Calculated properties

## tetragonal Pd8Ir(001) slab [I4/mmm], 3.9 Å thin film
SevenNet-0 (machine-learned potential) results
E_surf: 1.39 J/m2

## monoclinic Ir2Lu5(110) slab [C2/c], 11.6 Å thin film
DFT (r2SCAN) results
E_surf: 1.37 J/m2

## Li2CaAg2P2 [R-3m], (10-11) surface, 7.3 Å film
DFT (r2SCAN) results
E_surf: 0.93 J/m2

## monoclinic IrY2Si2(010) slab [C2/m], 8.3 Å thin film
hybrid DFT (HSE06) results
remark: doubtful: it includes the strain energy of another functional's geometry
E_surf: 1.79 J/m2

## tetragonal Ti3Ge2(100) slab [P4/mbm], 6.7 Å thin film
DFT (r2SCAN) results
E_surf: 2.38 J/m2

## tetragonal CuRh(101) slab [I4_1/amd], 9.9 Å thin film
DFT (LDA) results
remark: doubtful: it includes the strain energy of another functional's geometry
E_surf: 2.67 J/m2

## cubic MoNb2Ti(110) slab [Fm-3m], 11.3 Å thin film
hybrid DFT (HSE06) results
remark: doubtful: it includes the strain energy of another functional's geometry
E_surf: 2.29 J/m2

## monoclinic Cd3Mg2S2Se3(010) slab [Cm], 4.2 Å thin film
hybrid DFT (HSE06) results
E_surf: 0.34 J/m2

## tetragonal AlCoGe(100) slab [P4/nmm], 11.7 Å thin film
DFT (r2SCAN) results
E_surf: 1.63 J/m2

## monoclinic SnKH(010) slab [P2_1/m], 13.7 Å thin film
DFT (PBEsol) results
E_surf: 0.47 J/m2

## tetragonal In4ZrSc5(110) slab [P4/mmm], 4.6 Å thin film
DFT (LDA) results
remark: doubtful: it includes the strain energy of another functional's geometry
E_surf: 1.33 J/m2

## CrMnCoSi [F-43m], (110) surface, 4.0 Å film
DFT (r2SCAN) results
E_surf: 1.49 J/m2

## NiCuTe [P4/nmm], (001) surface, 17.3 Å film
r2SCAN+rVV10 results
E_surf: 0.67 J/m2

## cubic Pt3Rh(111) slab [Pm-3m], 9.0 Å thin film
hybrid DFT (HSE06) results
remark: doubtful: it includes the strain energy of another functional's geometry
E_surf: 1.80 J/m2

## monoclinic ZnCsBr3(001) slab [C2/m], 11.6 Å thin film
TPSS results
remark: doubtful: it includes the strain energy of another functional's geometry
E_surf: 0.02 J/m2

## trigonal Sc2LaNO2(11-20) slab [P-3m1], 8.0 Å thin film
DFT (r2SCAN) results
E_surf: 2.01 J/m2

## tetragonal PdMn2Hf3(110) slab [P4/mmm], 4.5 Å thin film
DFT (r2SCAN) results
remark: doubtful: the reference from which the result counts may be unsound
E_surf: 1.70 J/m2

## K3H2F [Immm], (100) surface, 5.8 Å film
DFT (LDA) results
remark: doubtful: it includes the strain energy of another functional's geometry
E_surf: 0.49 J/m2

## monoclinic AuPd5(010) slab [C2/m], 8.3 Å thin film
HSE12s results
remark: doubtful: it includes the strain energy of another functional's geometry
E_surf: 1.43 J/m2

## tetragonal RhCs4O4(100) slab [I4/m], 8.6 Å thin film
WC results
remark: not the ground state; doubtful: it includes the strain energy of another functional's geometry
E_surf: 0.41 J/m2

## tetragonal ZnRhHfSc(110) slab [P4mm], 9.1 Å thin film
hybrid DFT (HSE06) results
remark: doubtful: it includes the strain energy of another functional's geometry
E_surf: 1.53 J/m2

## rhombohedral PtZnLa2O6(11-20) slab [R-3], 5.7 Å thin film
hybrid DFT (HSE06) results
E_surf: 1.22 J/m2

## Ti6Ta2Mo [P-3], (11-20) surface, 15.7 Å film
DFT (r2SCAN) results
E_surf: 2.24 J/m2

## orthorhombic Sn2PbTe3(010) slab [Immm], 15.9 Å thin film
SCAN results
remark: doubtful: it includes the strain energy of another functional's geometry
E_surf: 0.22 J/m2